Calculated properties

| Formula | System | Theory | Remark | Result |
|---|---|---|---|---|
| OH-terminated α-cristobalite SiO2(101) with 4.9 single Si-OH groups per nm² | band of the O-H stretch of OH bonded to Si (the higher in wavenumber of 2 such; one mode per cell) at the reacting site after the step O-H* + SiH2I2 → O-SiH2I* + HI, 1.6 nm² cell | GGA-PBEsol | not checked against measurements; the product may have lower forms | IR intensity per cell with the field normal to the surface 37 km/mol |
| Si(001)-(2×1):H surface (termination intact outside the sites involved) | band of the Ge-H stretch of GeH bonded to Ge and two Si (2 modes per cell) at the reacting site after the step Cl* + H* → HCl(g) (with one atom from each of two neighbouring top atoms that aren't dimerised (GeH-Cl and GeH-H); each site atom also has an outer H), 2.4 nm² cell | r2SCAN+rVV10 | not checked against measurements; this method's intensities are noisy on Si and Ge, and weak ones by twofold or more; the product may have lower forms | IR intensity per cell with the field normal to the surface 53 km/mol |
| hydroxylated (-111) face of monoclinic-phase HfO2 with singly coordinated OH at 2.3 nm⁻² and bridging OH at 2.3 nm⁻² | band of the skeletal bend at Hf bonded to seven O (mixed with the skeletal bend at Mo bonded to Cl and four O; 3 modes per cell) at the reacting site after the step O-H* + MoO2Cl2 → O-MoO2Cl* + HCl, 1.3 nm² cell | rev-vdW-DF2 | not checked against measurements; the product may have lower forms; less sure, as it couples to atoms that were held | IR intensity per cell with the field normal to the surface 35 km/mol |
| β-Si3N4(0001) with 6.0 NH2 and 6.0 NH per nm² | band of the symmetric N-C stretch of CH3 bonded to N (mixed with the rock of CH3 bonded to N; one mode per cell) at the reacting site after the step N-H* + SiMe3(NMe2) → N-SiMe2(NMe2)* + CH4, 1.5 nm² cell | r2SCAN+rVV10 | not checked against measurements; the product may have lower forms | IR intensity per cell with the field normal to the surface 9.5 km/mol |
| hydroxylated alpha-Al2O3 (0001) carrying 15.3 × 10¹⁴ bridging OH/cm² | band of the symmetric C-H stretch of CH3 bonded to O (one mode per cell) at the reacting site after the step O-H* + Hf(MeCp)2Me(OMe) → O-Hf(MeCp)2(OMe)* + CH4, 1.4 nm² cell | GGA-PBEsol | not checked against measurements; the product may have lower forms; rough, from few k-points | IR intensity per cell summed over both in-plane directions 170 km/mol |
| Ge(100)-(2×1), with one OH and one H on each dimer, and every OH on the same side of the row | band of the symmetric Si-C stretch of CH3 bonded to Si (one mode per cell) at the reacting site after the step O-H* + SiMe3(NMe2) → O-SiMe3* + HNMe2, 1.3 nm² cell | GGA-PBEsol | not checked against measurements; the product may have lower forms; rough, from few k-points | IR intensity per cell summed over both in-plane directions 4.3 km/mol |
| hydroxylated bixbyite Y2O3(111) surface with 3.1 bridging OH/nm² | band of the O-H stretch of OH bonded to three Y (6 modes per cell), 1.9 nm² cell | r2SCAN+rVV10 | not checked against measurements | IR intensity per cell with the field normal to the surface 60 km/mol |